When the etch step *Al + *NH2 + HCl(g) → *Al-Cl + NH3(g) (HCl turning NH2 into NH3) on (0001) surface of AlN with 3/4 of the first-layer aluminum atoms bonded to NH₂ and 1/4 to NH₃ (1.00 nm² surface cell) is calculated with RPBE//r²SCAN+rVV10 (remark: not checked against measurements; a better way to the gas may need less; a higher saddle may lie on the way; a lower path may exist; other bonds change too; the polar slab has an unscreened field; the saddle covers only a later part of the step; the saddle may be that of another motion), the overall reaction barrier, taken as the greatest climb from any state to a later one on the energy profile including desorption is 1.14 eV.

When Pt on Si's site in diamond cubic Si (space group Fd-3m) (in its lowest form at each charge) is calculated with DFT-HSE06 (remark: the spin is unsure), the formation energy relative to the unstrained crystal at -1.5% hydrostatic volume strain, defect charge 0 is -21 meV, the formation energy relative to the unstrained crystal at +1.5% hydrostatic volume strain, defect charge 0 is 18 meV, the change in defect formation energy at -2% biaxial strain in the (001) plane, most favorable orientation, charge state 0 is -388 meV, the change in defect formation energy at +2% biaxial strain in the (001) plane, most favorable orientation, charge state 0 is -136 meV, the formation energy at -1% strain under [110] uniaxial stress relative to the unstrained crystal, charge state 0, energetically most favourable orientation is -86 meV and the formation energy at +1% strain under [110] uniaxial stress relative to the unstrained crystal, charge state 0, energetically most favourable orientation is -97 meV.

We ran DFT-r2SCAN on C on an interfacial Si site (coincidence interface, Si-terminated CoSi₂(111) / β-Si₃N₄(0001)) (solute replacing Si, d = 0.7 Å from the interface plane, solute density 1/0.49 nm⁻², coincidence cell 4:1, twist 0°, ε(Si₃N₄) = -1.2%, -1.2%) (remark: not checked against measurements; an idealized interface, with no sites tried inside the Si3N4) and found that its segregation energy E_seg (zero: solute substituting in bulk CoSi₂, negative: bound) is 0.26 eV.

When RuO3 adsorbed on Ru(0001) is calculated with RPBE//rev-vdW-DF2 (remark: the same calculation in rev-vdW-DF2 missed its lab check), the ΔE_ads (negative for stable adsorption) is -3.56 eV and the formation energy relative to Ru(s), H₂O(g) and H₂(g) is 1.96 eV.

We ran LAK on r²SCAN geometries on an O atom (bonded to 4 In; 2.50 Å from the defect) at interstitial H (charge -1; as H on metal; nearest metals In at 2.0 Å, In at 2.1 Å, In at 2.3 Å, Zn at 2.8 Å and Ga at 3.4 Å) in amorphous phase of In-Ga-Zn-O with 5:1:3 cation stoichiometry (remark: such values missed their lab check; a learned potential made the glass; usually not the lowest form at this charge) and found that its oxygen-17 quadrupolar coupling C_Q is -2.03 MHz.

We ran r²SCAN+rVV10 on non-polar orthorhombic (Pbcn) HfO2 with In on 3.12% of the cation sites and Nb on 3.12% of the cation sites (stress-free, one quasi-random Hf30InNbO64 cell) and found that its mean In charge state from Bader partitioning, positive for electron loss is 2.04 e, its mean Hf charge state from Bader partitioning, positive for electron loss is 2.74 e, its mean Nb charge state from Bader partitioning, positive for electron loss is 2.91 e and its mean O charge state from Bader partitioning, positive for electron loss is -1.36 e.

When the hcp Ru(0001) / 7.2 O atoms per nm² / CsCl-type RuAl(110) junction (bottom-up layer order, 15:8 surface-cell ratio, up to 2% applied strain, close-packed rows parallel) is calculated with RPBE (remark: the same calculation in r2SCAN missed its lab check; an idealized interface; the parted faces rebuild; a lower structure may exist), the work of separation at the weakest cut is 1.80 J/m².

We ran optB88-vdW//rev-vdW-DF2 on the reaction MoH2(EtCp)2(g) + 7 N2H4(g) → Mo(s) + 14 HCN(g) + 17 H2(g) (remark: this method missed its lab check, putting depositions too far uphill) and found that its electronic reaction energy ΔEr is 16.23 eV, its ΔG_rxn (200 °C, each gas at 1 bar) is -3.72 eV, its ΔG_rxn (300 °C, each gas at 1 bar) is -6.94 eV and its ΔG_rxn (400 °C, each gas at 1 bar) is -10.21 eV.